First-principles data

- breakdown of OCHCC(O)O already adsorbed on iridium (100) into CC(O)O* and HCO*: r²SCAN+rVV10//rev-vdW-DF2 (remark: the same calculation in rev-vdW-DF2 missed its lab check) intrinsic activation energy of the surface step, from the adsorbed reactant 1.23 eV